Calculated properties

## LiLaPbP<sub>2</sub> [Pmmm, no. 47]
PBE results
average volume per atom: 22.2 Å³/atom

## GeSi2 [P3m1], +2% uniaxial strain along [0001]
PET-MAD-S 1.6 (machine-learned potential) results
average volume per atom: 21.2 Å³/atom